DFT results

According to r2SCAN, ordered Mo0.75W0.25O3 (space group Cm) has a V/N of 14.1 A^3/atom.
At the PBEsol level, Ga5N2PSbAs (space group Cm) shows a ρ of 5.671 g/cm³, an average nearest-neighbor distance of 2.150 angstrom, a unit-cell parameter a of 19.83 angstrom, a lattice parameter b of 3.608 angstrom, a lattice parameter c of 5.112 angstrom and a lattice parameter β (conventional cell) of 104.7 deg.
At the rev-vdW-DF2 level, Pd2Te2IBr3 (space group Pm) shows a V/N of 28.2 A^3/atom.
According to PBEsol, FeMn5 (space group P-62m) (sheared by +1.12% between the [11-20] and [1-100] axes) has a lowest zone-centre optic mode frequency (negative when imaginary) of 134.2 1/cm.